According to r²SCAN, PtCeSi [P6_3/mmc, no. 194] has a crystallographic density Dx of 9.806 g/cc, a nearest-neighbor distance averaged over all atoms of 2.679 angstrom, a unit-cell edge length a of 4.235 angstrom, a lattice parameter c of 7.923 angstrom and an average of the 3 shortest interatomic distances from the Pt site of 2.445 angstrom. At the r²SCAN level, Ta9S8 [P1] shows a crystallographic density Dx of 10.27 g/cc, a nearest-neighbor distance averaged over all atoms of 2.512 angstrom, a unit-cell edge length a of 6.701 angstrom, a length of lattice vector b of 6.942 angstrom, a lattice parameter c of 6.966 angstrom and a mean distance between the Ta site and its first-shell neighbors of 2.694 angstrom. According to r²SCAN, Rh7Ti [Fm-3m, no. 225] (biaxially strained by -1% in the (110) plane) has a crystallographic density Dx of 11.71 g/cc, a nearest-neighbor distance averaged over all atoms of 2.666 angstrom, a shortest Ti–neighbor distance in the first coordination shell of 2.666 angstrom, a maximum distance from Ti to its first-shell neighbors of 2.710 angstrom and a strain perpendicular to the (110) plane of 0.621 %. According to r²SCAN, Pd4Zn3Ag2 [Immm] has a crystallographic density Dx of 10.37 g/cc, a nearest-neighbor distance averaged over all atoms of 2.610 angstrom, a unit-cell edge length a of 2.931 angstrom, a length of lattice vector b of 8.684 angstrom, a lattice parameter c of 10.54 angstrom and an average of the 12 shortest interatomic distances from the Zn site of 2.729 angstrom. At the r²SCAN level, RhCaAs [P2_13, no. 198] shows a crystallographic density Dx of 5.608 g/cc, a nearest-neighbor distance averaged over all atoms of 2.592 angstrom, a unit-cell edge length a of 6.367 angstrom and an average of the 8 shortest interatomic distances from the Ca site of 3.195 angstrom. At the r²SCAN level, La4GeZrO10 [Amm2, no. 38] shows a crystallographic density Dx of 5.401 g/cc, a nearest-neighbor distance averaged over all atoms of 2.098 angstrom, a unit-cell edge length a of 10.90 angstrom, a length of lattice vector b of 4.178 angstrom, a lattice parameter c of 11.88 angstrom and an average of the 6 shortest interatomic distances from the Ge site of 1.988 angstrom. According to r²SCAN, PbZn2Co3 [P-3m1, no. 164] has a crystallographic density Dx of 10.88 g/cc, a nearest-neighbor distance averaged over all atoms of 2.473 angstrom, a unit-cell edge length a of 4.174 angstrom, a lattice parameter c of 5.209 angstrom and an average of the 8 shortest interatomic distances from the Pb site of 2.586 angstrom. According to PBEsol, LaRbS2 [P6_3/mmc, no. 194] has a crystallographic density Dx of 4.032 g/cc, a nearest-neighbor distance averaged over all atoms of 3.000 angstrom, a unit-cell edge length a of 4.258 angstrom, a lattice parameter c of 15.13 angstrom and an average of the 6 shortest interatomic distances from the La site of 2.883 angstrom. At the r2SCAN+D3(BJ) level, BiPOS2 [P4/nmm, no. 129] shows a crystallographic density Dx of 5.899 g/cc, a nearest-neighbor distance averaged over all atoms of 2.271 angstrom, a unit-cell edge length a of 3.726 angstrom, a lattice parameter c of 12.98 angstrom and a mean distance between the P site and its first-shell neighbors of 2.064 angstrom. At the r²SCAN level, SnTl4Se8 [R3m, no. 160] shows a crystallographic density Dx of 6.815 g/cc, a nearest-neighbor distance averaged over all atoms of 2.708 angstrom, a unit-cell edge length a of 8.157 angstrom, a lattice parameter c of 19.89 angstrom and a mean distance between the Tl site and its first-shell neighbors of 2.827 angstrom. At the r²SCAN level, Mn3Ir13 [Amm2] (remark: not the ground state) shows a crystallographic density Dx of 19.65 g/cc, a nearest-neighbor distance averaged over all atoms of 2.683 angstrom, a unit-cell edge length a of 7.688 angstrom, a length of lattice vector b of 7.624 angstrom, a lattice parameter c of 7.679 angstrom and an average of the 12 shortest interatomic distances from the Mn site of 2.715 angstrom. At the PBEsol level, HfTaNb2Ni4Si8 [I4mm] (spins alternating (110) planes) shows a crystallographic density Dx of 7.597 g/cc and a nearest-neighbor distance averaged over all atoms of 2.441 angstrom. According to PBEsol, LiBaSeF [P4/nmm, no. 129] has a crystallographic density Dx of 4.831 g/cc, a nearest-neighbor distance averaged over all atoms of 2.594 angstrom, a unit-cell edge length a of 4.250 angstrom, a lattice parameter c of 9.219 angstrom and an average of the 8 shortest interatomic distances from the Li site of 2.792 angstrom. According to HSE06, Pd4Ti2HfSb4 [Ama2, no. 40] has a crystallographic density Dx of 8.402 g/cc, a nearest-neighbor distance averaged over all atoms of 2.623 angstrom, a unit-cell edge length a of 8.770 angstrom, a length of lattice vector b of 8.767 angstrom, a lattice parameter c of 12.21 angstrom and an average of the 7 shortest interatomic distances from the Pd site of 2.658 angstrom. At the r²SCAN level, CrAuTe2 [Cm, no. 8] (remark: not the ground state) shows a crystallographic density Dx of 8.031 g/cc, a nearest-neighbor distance averaged over all atoms of 2.700 angstrom, a unit-cell edge length a of 7.150 angstrom, a length of lattice vector b of 4.172 angstrom, a lattice parameter c of 7.384 angstrom and a conventional unit cell angle β of 108.8 degrees. At the r²SCAN level, TaNbGe [P4/nmm, no. 129] shows a crystallographic density Dx of 11.13 g/cc, a nearest-neighbor distance averaged over all atoms of 2.658 angstrom, a unit-cell edge length a of 3.775 angstrom, a lattice parameter c of 7.250 angstrom and an average of the 5 shortest interatomic distances from the Nb site of 2.718 angstrom. At the HSE06+D3 level, C4H6O2Te2 [P-1, no. 2] shows a crystallographic density Dx of 2.994 g/cc, a nearest-neighbor distance averaged over all atoms of 1.254 angstrom, a unit-cell edge length a of 6.037 angstrom, a length of lattice vector b of 6.102 angstrom, a lattice parameter c of 10.82 angstrom and a mean distance between the Te site and its first-shell neighbors of 2.166 angstrom. At the r²SCAN level, Pt12Mo [Im-3, no. 204] shows a crystallographic density Dx of 19.66 g/cc, a nearest-neighbor distance averaged over all atoms of 2.668 angstrom, a unit-cell edge length a of 7.439 angstrom and an average of the 11 shortest interatomic distances from the Pt site of 2.777 angstrom. According to r²SCAN, CoLiCs2I6 [P-3m1, no. 164] has a crystallographic density Dx of 4.632 g/cc, a nearest-neighbor distance averaged over all atoms of 2.960 angstrom, a unit-cell edge length a of 8.069 angstrom, a lattice parameter c of 6.950 angstrom and an average of the 6 shortest interatomic distances from the Co site of 2.661 angstrom. According to PBEsol, MgZnSeTe [Pmm2] has a crystallographic density Dx of 4.516 g/cc, a nearest-neighbor distance averaged over all atoms of 2.545 angstrom, a unit-cell edge length a of 4.210 angstrom, a length of lattice vector b of 4.276 angstrom, a lattice parameter c of 6.050 angstrom and an average of the 4 shortest interatomic distances from the Mg site of 2.665 angstrom. At the r²SCAN level, WCu5 [Amm2] shows a crystallographic density Dx of 11.19 g/cc, a nearest-neighbor distance averaged over all atoms of 2.518 angstrom, a unit-cell edge length a of 4.249 angstrom, a length of lattice vector b of 2.518 angstrom, a lattice parameter c of 13.91 angstrom and an average of the 12 shortest interatomic distances from the Cu site of 2.594 angstrom. At the r²SCAN level, Au4AgCu3Hf4Mg4 [P-43m, no. 215] shows a crystallographic density Dx of 11.37 g/cc, a nearest-neighbor distance averaged over all atoms of 2.799 angstrom, a unit-cell edge length a of 6.520 angstrom and an average of the 8 shortest interatomic distances from the Au site of 2.823 angstrom. At the PBEsol level, Sc3AsS3 [P2_1/m, no. 11] shows a crystallographic density Dx of 3.667 g/cc, a nearest-neighbor distance averaged over all atoms of 2.527 angstrom, a unit-cell edge length a of 7.164 angstrom, a length of lattice vector b of 3.770 angstrom, a lattice parameter c of 10.41 angstrom and a conventional unit cell angle β of 99.88 degrees. According to r²SCAN, V6C3P [R3, no. 146] has a crystallographic density Dx of 5.555 g/cc, a nearest-neighbor distance averaged over all atoms of 2.047 angstrom, a unit-cell edge length a of 5.335 angstrom, a lattice parameter c of 13.55 angstrom and an average of the 6 shortest interatomic distances from the P site of 2.380 angstrom.